DFT results

AuGaSe2 (I-42d)
functional: r2SCAN+rVV10
density: 7.29 g/cm³
energy above competing phases: 107 meV/atom
cohesive energy: 3.41 eV/atom
states at Fermi level: 0.00 per eV per atom